According to r²SCAN+rVV10, an N atom (in C8H25HfN4; bonded to H, 2 C and Hf; donating an H bond to O) of reacted Hf(NMe2)4 (turned into C8H25HfN4 (with H from the slab, on O)) on Si3N4(0001) (β phase, OH: 6.0 nm⁻², NH: 6.0 nm⁻²) (at a coverage of 0.67/nm²) (remark: the surface is metastable, as it has a lower form; other products may be lower) has a d_N-H of 1.02 angstrom, a d_N-C of 1.48 angstrom, a d_N-Hf of 2.32 angstrom, a donated H-bond length (H···O) of 2.17 angstrom and a z − z(top heavy atom of the adsorbate-free surface) of 2.1 angstrom.
According to r²SCAN+rVV10, an N atom (in NH; bonded to H, and to O and Si of the surface) of reacted NH (turned into H2NO (with OH from the slab, on Si)) on α-quartz SiO2(0001) with 9.7 geminal silanols per nm² (coverage 0.70 per nm²) (remark: other products may be lower) has a d_N-H of 1.01 angstrom, an adsorbate–surface N–O bond length of 1.42 angstrom, an adsorbate–surface N–Si bond length of 1.70 angstrom and a z − z(top heavy atom of the adsorbate-free surface) of 0.5 angstrom.